{"formula": "gaseous Mo(SiH3O)(OH)Br2", "xc": "PBE0-D3(BJ)//ωB97X-D3(BJ)", "remark": "the singlet is spin-contaminated, so the true gap may be twice this", "ΔE(triplet → singlet) [kJ mol⁻¹]": 34.3}
{"formula": "TiN(111), with a full layer of O in the places of the next N, and H on one O in three", "case": "reaction O-H* + hexyne → O-(hexyne·H)* (hexyne = 3-hexyne), 0.93 nm² cell, gas at 10 Pa", "xc": "transition-state theory on rev-vdW-DF2//r²SCAN+rVV10", "remark": "this method missed its lab check on sticking probabilities; a higher saddle may lie on the way; its electronic state is in doubt; the product can fall back, so it assumes a further step that takes 1 s", "log10 of the net rate per site in s⁻¹ at 150 °C, ignoring competing reactions": -1.5, "log10 of the net rate per site in s⁻¹ at 250 °C, ignoring competing reactions": -3.0, "log10 of the net rate per site in s⁻¹ at 350 °C, ignoring competing reactions": -4.9, "log10 of the net rate per site in s⁻¹ at 450 °C, ignoring competing reactions": -6.2}
{"formula": "slab model of the tetragonal HfO2 (100) surface (P42/nmc, free-standing, 8 cation layers)", "case": "hkl in the 3.6 × 3.6 × 5.2 Å cell setting, O → 2 F substitution at a coverage of 1 per 37 Å² on each surface", "xc": "r²SCAN+rVV10", "remark": "not checked against measurements; it may have no barrier to the lower form; only metastable", "cation layer 1 effective coordination number (layers numbered from the higher-vacuum-level side)": 5.6, "cation layer 2 effective coordination number (layers numbered from the higher-vacuum-level side)": 6.3, "cation layer 3 effective coordination number (layers numbered from the higher-vacuum-level side)": 7.1, "cation layer 4 effective coordination number (layers numbered from the higher-vacuum-level side)": 6.7, "cation layer 5 effective coordination number (layers numbered from the higher-vacuum-level side)": 6.7, "cation layer 6 effective coordination number (layers numbered from the higher-vacuum-level side)": 6.6}
{"formula": "hydrogen-passivated Si(100)-2×1 surface with a single H on every dimer atom", "case": "O atom (bonded to 2 Si of the surface) of reacted MoO2Cl2 (split into Cl2HMoO (with H from the slab, on Si) and O (on Si)), areal coverage of 0.85 per square nanometer", "xc": "r²SCAN ΔSCF on r²SCAN+rVV10 geometries", "remark": "not checked against measurements; other products may be lower", "ΔEB(O 1s) relative to Mo-bonded O in MoO2Cl2 gas [eV]": -2.62, "O 1s initial-state shift vs. Mo-bound O in MoO2Cl2(g) [eV]": -1.46, "final-state contribution to the O 1s core-level shift relative to O bonded to Mo in gas-phase MoO2Cl2 [eV]": -1.16}
{"formula": "removal of one neutral fluorine atom from GeFCl2⁺ in vacuum to leave GeCl2⁺", "xc": "ωB97M-V//ωB97X-D3(BJ)", "remark": "not checked against measurements", "ΔE of dissociation at 0 K [eV]": 4.35}
{"formula": "beta-silicon nitride", "sg": "No. 176", "case": "point defect Al_i", "xc": "DD-RSH-CAM", "r_min(Al–N), charge state q = +3 [Å]": 2.25, "r_min(Al–N), charge state q = +2 [Å]": 2.12, "r_min(Al–N), charge state q = +1 [Å]": 1.74, "r_min(Al–N), charge state q = -3 [Å]": 1.84, "r_min(Al–N), charge state q = -4 [Å]": 1.84, "r_min(Al–N), charge state q = -5 [Å]": 1.89}
{"formula": "conversion of Co(CH3C(O)CHC(CH2)O) to Co plus CH3C(O)CHC(CH2)O (all adsorbed) on a CoSi2(111) slab terminated by Si atoms", "xc": "r²SCAN+rVV10//rev-vdW-DF2", "remark": "this method puts whole depositions too far uphill", "ΔrE for separately adsorbed species [eV]": -0.24}
{"formula": "a-InGaZnO (In:Ga:Zn = 5:1:6)", "case": "Zn atom (bonded to 5 O; 4.00 Å from the defect) at an O vacancy (charge +2; the missing O was bonded to 1 In and 3 Zn; nearest metals Zn at 2.0 Å, In at 2.3 Å, Zn at 2.4 Å, Zn at 2.5 Å and In at 3.6 Å)", "xc": "LAK on r²SCAN geometries", "remark": "such values missed their lab check; a learned potential made the glass", "⁶⁷Zn C_Q [MHz]": 22.0}
{"formula": "bare amorphous Al2O3", "case": "HfCl4 adsorbed, 1.11 nm² cell", "xc": "HSE06-D3(BJ)//r²SCAN+rVV10", "remark": "not checked against measurements; one patch of a glass that a learned potential made", "molecular ΔE_ads (negative for binding) [eV]": -3.25}
{"formula": "vitreous Ta2O5", "case": "reaction Ta-O + H2 → Ta-H + H-O of one molecule with one Ta-O bond, at one 1.98 Å bond picked for a low transition state and for a low product, with the attacked Ta bonded to 5 O, and the leaving O to 2 Ta at an angle of 105° to the bond, at the transition state", "xc": "r²SCAN+rVV10", "remark": "a learned potential made the glass; other bonds change too; reducing the cations instead may be far more favourable; the attacked bond doesn't fully break", "net Bader charge of the tantalum atom under attack [e]": 2.92, "Bader charge on the leaving O atom [e]": -1.25, "Bader charge q of the attacking H from the incoming molecule [e]": -0.48, "Bader charge on the transferred H atom [e]": 0.51}
{"formula": "cubic aluminum (Al)", "sg": "No. 225", "case": "substitutional Nb on the Al site at the (111) intrinsic stacking fault", "xc": "RPBE on rescaled r²SCAN geometries (VASP)", "remark": "not checked against measurements; the reference site may not be converged", "E_seg at the site nearest the fault plane, negative for binding [eV]": -0.059}
{"formula": "adsorbed layer of CHC on Si-terminated Mo5Si3(110)", "case": "slab area 1.01 × 10⁻¹⁴ cm² per cell", "xc": "optB88-vdW//rev-vdW-DF2", "remark": "not checked against measurements; the surface itself rearranges", "E_form per adsorbate (mean, 7.0 nm⁻², reference states CH4(g), H2(g)) [eV]": 3.33, "E_form per adsorbate (mean, 8.0 nm⁻², reference states CH4(g), H2(g)) [eV]": 3.41, "E_form per adsorbate (mean, 9.0 nm⁻², reference states CH4(g), H2(g)) [eV]": 3.51, "E_form per adsorbate (mean, 9.9 nm⁻², reference states CH4(g), H2(g)) [eV]": 3.61, "E_form per adsorbate (mean, 11.9 nm⁻², reference states CH4(g), H2(g)) [eV]": 3.81}
{"formula": "3C-silicon carbide", "case": "point defect Y_Si, charge state -1, free-carrier scattering neglected, defect concentration 1 × 10²⁰ cm⁻³", "xc": "PBEsol (partly with r²SCAN force constants) + T-matrix and Boltzmann transport", "remark": "the same calculation in r2SCAN missed its lab check on dopants that give free carriers; from a small supercell, whose images affect the defect strongly", "⟨τph-def⁻¹⟩ at 2 THz (mass difference only) [ns⁻¹]": 0.43, "⟨τph-def⁻¹⟩ at 3 THz (mass difference only) [ns⁻¹]": 3.1, "⟨τph-def⁻¹⟩ at 4 THz (mass difference only) [ns⁻¹]": 18, "⟨τph-def⁻¹⟩ at 6 THz (mass difference only) [ns⁻¹]": 270, "⟨τph-def⁻¹⟩ at 8 THz (mass difference only) [ns⁻¹]": 86, "⟨τph-def⁻¹⟩ at 12 THz (mass difference only) [ns⁻¹]": 56}
{"formula": "the aqueous conversion of [Nb(O2)2(OH)(H2O)3] (distorted dodecahedral, singlet, ligand bound by 4 O) to [Nb(HO2)(O2)(OH)2(H2O)] (pentagonal bipyramidal, singlet, ligand bound by 3 O and 1 OH, protonated at coordinated O)", "case": "balanced by liquid water; ligand, in any protonation state: peroxide", "xc": "ωB97M-V/SMD//B3LYP-D4 with no outer waters", "remark": "not checked against measurements", "standard Gibbs free energy change at 25 °C [kJ mol⁻¹]": 2.7}
{"formula": "alpha-quartz silica", "sg": "No. 154", "case": "point defect Hg_Si, global-minimum configuration found for each charge state", "xc": "r²SCAN", "remark": "a doubtful state; depends on the cell's size; not checked against measurements", "shift per unit pressure of the (0/-1) defect level measured from the valence band edge, ET − EV [meV/GPa]": -107, "d[EC − ε(0/-1)]/dP [meV/GPa]": 200}
{"formula": "dissociation of adsorbed RhCl(PF3)2 into adsorbed Rh(PF3)2 and Cl on NH-precovered Rh(111) (5.7 NH per nm²)", "case": "slab area 1.57 × 10⁻¹⁴ cm² per cell", "xc": "rev-vdW-DF2", "remark": "this method missed its lab check on clean surfaces' barriers", "activation energy from the adsorbed reactant [eV]": 0.42, "energy of the activated complex relative to the reactant in the gas phase [eV]": -2.69, "transition-state energy relative to that on the clean surface, both referenced to the gas phase [eV]": 0.56}
{"formula": "rhombohedral antimony telluride", "case": "point defect Cr_i", "xc": "DD-RSH-CAM", "remark": "a lower state may be missing; a charge may not be stable; a further charge may be stable; this method missed its lab check", "maximum stable charge state [e]": 2}
{"formula": "Ta4N3", "sg": "I4/mmm", "case": "dissolved Al, an ordered alloy, rich limits set by the pure elements or spontaneous vacancies, ignoring other compounds", "xc": "RPBE on r²SCAN geometries", "remark": "not checked against measurements", "Q_int (equilibrium, Ta-rich, from the most stable site) [eV]": 8.07, "Q_int (equilibrium, N-rich, from the most stable site) [eV]": 8.16}
{"formula": "otherwise bare Si(001)-2×1 surface with a full top layer of Ge atoms", "case": "reaction As (adatom) + Ge (top layer) → As (top layer) + Ge (adatom) (incorporation of an adatom), slab model with a 2.36 nm² lateral cell", "xc": "RPBE//r²SCAN+rVV10", "remark": "not checked against measurements", "E_inc (negative = favorable) [eV]": -0.51}
{"formula": "the reaction star-C4* → CCC* + C* on Si-terminated tetragonal MoSi2(112)", "case": "star-C4: three bare carbon atoms around a fourth", "xc": "RPBE//rev-vdW-DF2", "remark": "not checked against measurements; the surface itself rearranges", "ΔrE for separately adsorbed species [eV]": -0.38}
{"formula": "HO2/Cu(111), clean surface", "case": "associative (non-dissociative) adsorption at 1.14 nm⁻²", "xc": "RPBE", "remark": "at best metastable, as a reacted form is lower in r2SCAN+rVV10", "shortest O_ads–Cu_surf bond distance [Å]": 2.03}
{"formula": "gaseous Zr(CF3)(OMe)3", "case": "name: trimethoxo(trifluoromethyl)zirconium", "xc": "ωB97M-V without VV10//ωB97X-D3(BJ)", "dipole moment [D]": 5.38}
{"formula": "free-standing (110) film of 10 cation layers cut from zinc blende (F-43m) AlN", "case": "indices based on a 4.4 × 4.4 × 4.4 Å unit cell, bare surfaces", "xc": "r²SCAN+rVV10", "remark": "not checked against measurements", "mean cation q_Bader (cation layer 1 from the surface, two-face average) [e]": 2.35, "mean cation q_Bader (cation layer 2 from the surface, two-face average) [e]": 2.41, "mean cation q_Bader (cation layer 3 from the surface, two-face average) [e]": 2.40, "mean cation q_Bader (cation layer 4 from the surface, two-face average) [e]": 2.41, "mean cation q_Bader (cation layer 5 from the surface, two-face average) [e]": 2.41}
{"formula": "cubic magnesium oxide (MgO)", "sg": "No. 225", "case": "brittle cleavage parallel to the (311) crystallographic plane, complementary O- and Mg-terminated surfaces, initial interplanar distance 0.63 Å at the cleavage plane", "xc": "PBEsol on rescaled r²SCAN geometries", "remark": "not checked against measurements; may depend on the slab's thickness", "ideal work of separation to form two surfaces relaxed with (1×1) periodicity [J m-2]": 6.85, "unrelaxed work of separation (both surfaces combined) [J m-2]": 7.53}